First-principles data

Crystal  Space group  Method  Incompressibility [GPa]
KSi3As3  Cmc2_1  r2SCAN+rVV10  31